Calculated properties

| formula | system | functional | remark | harmonic wavenumber (intensity-weighted mean) [cm-1] |
|---|---|---|---|---|
| Mo(110) with 0.5 ML O in threefold hollows, (2×1) | band of the in-plane vibration of H bonded to three Mo (mixed with the up-and-down vibration of H bonded to three Mo; the higher in wavenumber of 2 such; 2 modes per cell) at the reacting site after the step H2 → H* + H* (H2 dissociates at a bond to H), 1.1 nm² cell | GGA-PBEsol | such values missed their lab check in r2SCAN+rVV10; the product may have lower forms | 850 |